Calculated properties

formula	symmetry	system	functional	remark	result
CuGaSe1.25S0.75	I-42d	statistically disordered mixed crystal	DFT (r2SCAN)	-	cell volume per atom 20.6 Å³/atom
yttrium gallium garnet (Y3Ga5O12)	-	O self-interstitial (O_i)	hybrid DFT (HSE06)	-	(+1/0) CTL above the VBM 1.04 eV; (+1/0) CTL below the CBM 4.30 eV; (0/−2) CTL above the VBM 3.48 eV; (0/−2) CTL below the CBM 1.87 eV
Ho3GaS6	Cmc21	(010) surface, ending in 2 S over S	DFT (r2SCAN)	4f levels left out	occupied surface-state energy referenced to the valence band top 1.15 eV; scalar surface stress ½ Tr f (positive if tensile) -0.8 N/m
Ni5Sb2	C2/m	(20-1) facet, top layer NiSb, then Ni3Sb	DFT (r2SCAN)	-	scalar surface stress ½ Tr f (positive if tensile) 2.4 N/m
zinc-blende GaAs	F-43m	C on As's site next to interstitial Li	hybrid DFT (HSE06)	shallow levels aren't counted	only stable defect charge 0 e
Ba2GaBiP	P21/m	(10-1) surface, ending in Bi over Ba	r²SCAN+rVV10	-	WF 2.71 eV
Mg2ZnO3	Cmc21	Al at the Zn position (AlZn)	hybrid DFT (HSE06)	-	(+1/0) CTL above the VBM 4.19 eV; (+1/0) CTL below the CBM 0.11 eV
quartz-type BAsO4	P3121	N on O's site, site 6c at 0.13 0.72 0.29	r²SCAN with HSE06 band edges	-	E_ZPL (hole capture, initial charge -1) 3.34 eV; lattice reorganization energy λ (h⁺ capture, initial q = -1) 1.06 eV; mean energy of the phonons coupled to hole capture by a centre of charge -1 101 meV; lower limit on the Huang–Rhys factor for hole capture by a center of charge -1 10.5; classical activation energy for non-radiative capture of a hole by the defect with charge -1 1.23 eV; PL peak position for radiative hole capture by the -1 charge state 2.28 eV